When the (100) surface of Ca2MgPdZn (Imm2) (6.5 Å film) is calculated with PET-MAD-S 1.6 (machine-learned potential), the surface energy is 0.88 J/m².
We ran rigid-ion Morse (force field) on the (100) surface of GeZrO4 (Cmmm) (6.5 Å film) and found that its surface energy is 2.21 J/m².
We ran GGA-PBE on AlGa3Sb4 (P-43m) and found that its density is 4.994 g/cm³, its mean distance to the nearest neighbour is 2.692 Å, its lattice constant a is 6.219 Å, its mean distance from Ga to its 4 nearest neighbours is 2.692 Å and its mean distance from Al to its 4 nearest neighbours is 2.695 Å.
We ran PET-MAD-S 1.6 (machine-learned potential) on a neutral C vacancy in Nb2CN (P-3m1) (under +2% of biaxial strain in the (0001) plane, 36-atom cell, from the pure elements) and found that its defect formation energy is 0.95 eV.
When Cd-site Sb in tetragonal CdZnTe$_{2}$ (P$\bar{4}$m2) (1 in every 8 substituted) is calculated with PBE+D3, the theoretical widest gap near the Fermi level is 0.725 eV and the theoretical gap between filled and empty levels is 0.000 eV.
We ran r²SCAN on O-site Se (site 4 of 4) in trigonal MgZn$_{3}$O$_{4}$ (P3m1) (1 in every 16 substituted) and found that its substitution energy is 3.35 eV.
When a neutral Cu vacancy in tetragonal Mo$_{6}$IrCu (P4/mmm) (32-atom supercell) is calculated with GGA-PBE, the density of states within about 0.4 eV of the Fermi level is 0.897 states/eV per atom.
We ran vdW-DF-cx on a neutral Ti vacancy in TiO$_{2}$-II (Pbcn) (O-rich limit, 24-atom supercell) (remark: doubtful: it includes the strain energy of another functional's geometry) and found that its defect formation energy is 5.44 eV.